VCoSi2 (P4/nmm) / PET-OMat-S (machine-learned potential) / Voigt–Reuss–Hill shear modulus 110.8 GPa / E$_{VRH}$ 272.6 GPa / second-order elastic constant C$_{11}$ 292.4 GPa / second-order elastic constant C$_{12}$ 167.4 GPa / second-order elastic constant C$_{13}$ 83.39 GPa / second-order elastic constant C$_{33}$ 276.0 GPa
intermetallic Sr$_2$AgPdAu$_8$ (No. 187), superlattice period 1 + 1 / PET-MAD-S 1.6 (machine-learned potential) / Voigt–Reuss–Hill shear modulus 29.24 GPa / E$_{VRH}$ 79.57 GPa / second-order elastic constant C$_{11}$ 122.8 GPa / second-order elastic constant C$_{12}$ 70.71 GPa / second-order elastic constant C$_{13}$ 79.09 GPa / second-order elastic constant C$_{33}$ 165.9 GPa
palladium nickel platinum silicide (Pd$_2$NiPtSi$_2$) (No. 11), superlattice period 2 + 2 / MACE-MPA-0 (machine-learned potential) / Voigt–Reuss–Hill shear modulus 41.26 GPa / E$_{VRH}$ 114.8 GPa / Voigt-Reuss-Hill Poisson ratio ν$_{VRH}$ 0.391 / longitudinal wave speed c$_L$ in a polycrystal 4.738 km/s / speed of sound (shear waves, polycrystal) 2.004 km/s / Debye temperature from elastic wave velocities 279.3 K
Zn2In2As2SeS (Pm), 1 + 1 superlattice / SevenNet-0 (machine-learned potential) / Voigt–Reuss–Hill shear modulus 17.28 GPa / E$_{VRH}$ 45.99 GPa / Voigt-Reuss-Hill Poisson ratio ν$_{VRH}$ 0.331 / longitudinal wave speed c$_L$ in a polycrystal 3.722 km/s / speed of sound (shear waves, polycrystal) 1.872 km/s / Debye temperature from elastic wave velocities 210.6 K
TiGaRuIr (R-3m), 2 + 2 superlattice / SevenNet-l3i5 (machine-learned potential) / Voigt–Reuss–Hill shear modulus 41.57 GPa / E$_{VRH}$ 117.8 GPa / Voigt-Reuss-Hill Poisson ratio ν$_{VRH}$ 0.417 / longitudinal wave speed c$_L$ in a polycrystal 4.987 km/s / speed of sound (shear waves, polycrystal) 1.877 km/s / Debye temperature from elastic wave velocities 260.3 K
intermetallic Cr$_2$Ru$_3$Rh$_3$Zn$_4$ (No. 47), superlattice period 1 + 1 / MACE-MPA-0 (machine-learned potential) / Voigt–Reuss–Hill shear modulus 70.23 GPa / E$_{VRH}$ 185.9 GPa / Voigt-Reuss-Hill Poisson ratio ν$_{VRH}$ 0.323 / longitudinal wave speed c$_L$ in a polycrystal 5.198 km/s / speed of sound (shear waves, polycrystal) 2.656 km/s / Debye temperature from elastic wave velocities 371.3 K
RbHSO3 (P-1) / MACE-MPA-0+D3(BJ) (machine-learned potential) / Voigt–Reuss–Hill shear modulus 12.43 GPa / E$_{VRH}$ 31.44 GPa / highest zone-center phonon frequency of the computed cell 2977 1/cm / Voigt-Reuss-Hill Poisson ratio ν$_{VRH}$ 0.264 / longitudinal wave speed c$_L$ in a polycrystal 3.595 km/s / speed of sound (shear waves, polycrystal) 2.035 km/s
intermetallic FeCoNiPt (No. 25), superlattice period 1 + 1 / PET-OMat-S (machine-learned potential) / Voigt–Reuss–Hill shear modulus 94.16 GPa / E$_{VRH}$ 230.4 GPa / highest zone-center phonon frequency of the computed cell 245.2 1/cm / Voigt-Reuss-Hill Poisson ratio ν$_{VRH}$ 0.224 / longitudinal wave speed c$_L$ in a polycrystal 4.627 km/s / speed of sound (shear waves, polycrystal) 2.760 km/s
MgO (magnesium oxide) / PBEsol / Voigt–Reuss–Hill shear modulus 125.4 GPa / E$_{VRH}$ 297.5 GPa / second-order elastic constant C$_{11}$ 293.4 GPa / second-order elastic constant C$_{12}$ 90.38 GPa / second-order elastic constant C$_{44}$ 144.4 GPa / Voigt-Reuss-Hill Poisson ratio ν$_{VRH}$ 0.186 [experimental value: shear modulus 131 GPa, Young's modulus 303.4 GPa (ceramic), C11 294 GPa (cubic), C12 93 GPa (periclase, single crystal, 298 K, adiabatic), C44 155 GPa (cubic, single crystal, 298 K), Poisson's ratio 0.18 (cubic)]
Sc2Zr3Ti3P4 (Pmn21), 2 + 2 superlattice / PET-OMAD-S (machine-learned potential) / Voigt–Reuss–Hill shear modulus 73.62 GPa / E$_{VRH}$ 185.4 GPa / Voigt-Reuss-Hill Poisson ratio ν$_{VRH}$ 0.260 / longitudinal wave speed c$_L$ in a polycrystal 6.565 km/s / speed of sound (shear waves, polycrystal) 3.741 km/s / Debye temperature from elastic wave velocities 485.2 K
Ta2Mo3W3 (Pmmn), 2 + 2 superlattice / PET-OMAD-S (machine-learned potential) / Voigt–Reuss–Hill shear modulus 93.64 GPa / E$_{VRH}$ 250.3 GPa / Voigt-Reuss-Hill Poisson ratio ν$_{VRH}$ 0.336 / longitudinal wave speed c$_L$ in a polycrystal 4.930 km/s / speed of sound (shear waves, polycrystal) 2.447 km/s / Debye temperature from elastic wave velocities 324.9 K
V2Ru2CoNiPt2 (Pmmm), 1 + 1 superlattice / MACE-MPA-0 (machine-learned potential) / Voigt–Reuss–Hill shear modulus 137.3 GPa / E$_{VRH}$ 347.3 GPa / Voigt-Reuss-Hill Poisson ratio ν$_{VRH}$ 0.265 / longitudinal wave speed c$_L$ in a polycrystal 5.819 km/s / speed of sound (shear waves, polycrystal) 3.292 km/s / Debye temperature from elastic wave velocities 460.0 K
barium gallium silicide (BaGa$_3$Si) (No. 107) / PET-MAD-S 1.6 (machine-learned potential) / Voigt–Reuss–Hill shear modulus 26.91 GPa / E$_{VRH}$ 68.96 GPa / second-order elastic constant C$_{11}$ 71.18 GPa / second-order elastic constant C$_{12}$ 52.67 GPa / second-order elastic constant C$_{13}$ 33.69 GPa / second-order elastic constant C$_{33}$ 90.73 GPa
intermetallic Hf$_2$NiCu$_3$Ga$_2$ (No. 156) / PET-OMat-S (machine-learned potential) / Voigt–Reuss–Hill shear modulus 59.27 GPa / E$_{VRH}$ 155.2 GPa / second-order elastic constant C$_{11}$ 213.1 GPa / second-order elastic constant C$_{12}$ 106.9 GPa / second-order elastic constant C$_{13}$ 91.22 GPa / second-order elastic constant C$_{33}$ 218.8 GPa
nickel iridium germanide (NiIrGe$_2$) (No. 26), superlattice period 1 + 1 / MACE-MPA-0 (machine-learned potential) / Voigt–Reuss–Hill shear modulus 62.22 GPa / E$_{VRH}$ 163.8 GPa / highest zone-center phonon frequency of the computed cell 248.1 1/cm / Voigt-Reuss-Hill Poisson ratio ν$_{VRH}$ 0.316 / longitudinal wave speed c$_L$ in a polycrystal 4.559 km/s / speed of sound (shear waves, polycrystal) 2.365 km/s
intermetallic Ta$_3$Ga (No. 63) / PET-OMAD-S (machine-learned potential) / Voigt–Reuss–Hill shear modulus 68.76 GPa / E$_{VRH}$ 182.9 GPa / highest zone-center phonon frequency of the computed cell 219.3 1/cm / Voigt-Reuss-Hill Poisson ratio ν$_{VRH}$ 0.330 / longitudinal wave speed c$_L$ in a polycrystal 4.237 km/s / speed of sound (shear waves, polycrystal) 2.135 km/s
intermetallic CrRu$_2$ZnGa (No. 59), superlattice period 2 + 2 / MACE-MPA-0 (machine-learned potential) / Voigt–Reuss–Hill shear modulus 73.46 GPa / E$_{VRH}$ 194.3 GPa / Voigt-Reuss-Hill Poisson ratio ν$_{VRH}$ 0.323 / longitudinal wave speed c$_L$ in a polycrystal 5.452 km/s / speed of sound (shear waves, polycrystal) 2.789 km/s / Debye temperature from elastic wave velocities 388.9 K
intermetallic Nb$_2$V$_2$Pt (No. 13), superlattice period 2 + 2 / PET-MAD-S 1.6 (machine-learned potential) / Voigt–Reuss–Hill shear modulus 53.81 GPa / E$_{VRH}$ 146.0 GPa / Voigt-Reuss-Hill Poisson ratio ν$_{VRH}$ 0.357 / longitudinal wave speed c$_L$ in a polycrystal 4.851 km/s / speed of sound (shear waves, polycrystal) 2.288 km/s / Debye temperature from elastic wave velocities 306.8 K
intermetallic AgAu (No. 51), superlattice period 1 + 1 / HISS / Voigt–Reuss–Hill shear modulus 34.83 GPa / E$_{VRH}$ 94.99 GPa / Voigt-Reuss-Hill Poisson ratio ν$_{VRH}$ 0.364 / longitudinal wave speed c$_L$ in a polycrystal 3.359 km/s / speed of sound (shear waves, polycrystal) 1.555 km/s / Debye temperature from elastic wave velocities 200.6 K
SrPb2 (P-3m1) / r²SCAN / Voigt–Reuss–Hill shear modulus 15.74 GPa / E$_{VRH}$ 40.83 GPa / second-order elastic constant C$_{11}$ 64.50 GPa / second-order elastic constant C$_{12}$ 23.61 GPa / second-order elastic constant C$_{13}$ 23.91 GPa / second-order elastic constant C$_{33}$ 39.07 GPa
silver aluminum gallium oxide (Ag$_2$AlGaO$_4$) (No. 164), superlattice period 3 + 3 / MACE-MPA-0 (machine-learned potential) / Voigt–Reuss–Hill shear modulus 61.24 GPa / E$_{VRH}$ 161.3 GPa / Voigt-Reuss-Hill Poisson ratio ν$_{VRH}$ 0.317
TiRhCu2Ni2 (Imm2), 1 + 1 superlattice / r²SCAN / Voigt–Reuss–Hill shear modulus 88.48 GPa / E$_{VRH}$ 232.1 GPa / Voigt-Reuss-Hill Poisson ratio ν$_{VRH}$ 0.311 / longitudinal wave speed c$_L$ in a polycrystal 5.985 km/s / speed of sound (shear waves, polycrystal) 3.131 km/s / Debye temperature from elastic wave velocities 454.0 K
titanium vanadium nitride (TiVN$_2$) (No. 164), superlattice period 3 + 3 / PET-OMat-S (machine-learned potential) / Voigt–Reuss–Hill shear modulus 154.4 GPa / E$_{VRH}$ 390.1 GPa / Voigt-Reuss-Hill Poisson ratio ν$_{VRH}$ 0.264 / longitudinal wave speed c$_L$ in a polycrystal 9.165 km/s / speed of sound (shear waves, polycrystal) 5.193 km/s / Debye temperature from elastic wave velocities 820.6 K
Ba$_3$STe$_2$ (No. 164) / PET-OMAD-S (machine-learned potential) / Voigt–Reuss–Hill shear modulus 18.97 GPa / E$_{VRH}$ 48.03 GPa / second-order elastic constant C$_{11}$ 57.19 GPa / second-order elastic constant C$_{12}$ 19.37 GPa / second-order elastic constant C$_{13}$ 25.49 GPa / second-order elastic constant C$_{33}$ 52.44 GPa
barium strontium oxide (BaSrO$_2$) (No. 164), superlattice period 2 + 2 / r²SCAN / Voigt–Reuss–Hill shear modulus 37.75 GPa / E$_{VRH}$ 98.12 GPa / Voigt-Reuss-Hill Poisson ratio ν$_{VRH}$ 0.300 / longitudinal wave speed c$_L$ in a polycrystal 4.809 km/s / speed of sound (shear waves, polycrystal) 2.572 km/s / Debye temperature from elastic wave velocities 322.3 K
Sc3BiSbTe (P2/m), 1 + 1 superlattice / PET-OMAD-S (machine-learned potential) / Voigt–Reuss–Hill shear modulus 38.76 GPa / E$_{VRH}$ 98.32 GPa / Voigt-Reuss-Hill Poisson ratio ν$_{VRH}$ 0.268 / longitudinal wave speed c$_L$ in a polycrystal 4.315 km/s / speed of sound (shear waves, polycrystal) 2.429 km/s / Debye temperature from elastic wave velocities 275.2 K
Lu$_4$Sb$_2$BiAs (No. 166), superlattice period 1 + 1 / PET-MAD-S 1.6 (machine-learned potential) / Voigt–Reuss–Hill shear modulus 42.81 GPa / E$_{VRH}$ 105.5 GPa / second-order elastic constant C$_{11}$ 122.4 GPa / second-order elastic constant C$_{12}$ 31.85 GPa / second-order elastic constant C$_{13}$ 45.19 GPa / second-order elastic constant C$_{33}$ 103.4 GPa
intermetallic W$_2$RhCo (No. 123) / SevenNet-l3i5 (machine-learned potential) / Voigt–Reuss–Hill shear modulus 76.06 GPa / E$_{VRH}$ 211.9 GPa / second-order elastic constant C$_{11}$ 455.6 GPa / second-order elastic constant C$_{12}$ 222.0 GPa / second-order elastic constant C$_{13}$ 276.3 GPa / second-order elastic constant C$_{33}$ 530.2 GPa
intermetallic Ir$_2$PtNi (No. 119) / PET-OMat-S (machine-learned potential) / Voigt–Reuss–Hill shear modulus 122.8 GPa / E$_{VRH}$ 320.1 GPa / second-order elastic constant C$_{11}$ 389.6 GPa / second-order elastic constant C$_{12}$ 220.1 GPa / second-order elastic constant C$_{13}$ 198.5 GPa / second-order elastic constant C$_{33}$ 423.4 GPa